First-principles data

Calculations on In2GaN3 (Pm, monoclinic) with PET-MAD-S 1.6 (machine-learned potential) yield an E_form of -0.25 eV per atom.
Calculations on delta-Ni2Al3 with SCAN yield an E_form of -0.71 eV per atom. Measurements on it find a formation enthalpy of -67.5 kcal/mol (298 K).
With GGA-PBEsol, we obtain for Ti2P4Se (P-6m2, hexagonal) an E_form of -0.07 eV per atom.
Calculations on RbV2O5 (Pmmn) with LAK (remark: doubtful: it includes the strain energy of another functional's geometry) yield an E_form of -2.65 eV per atom.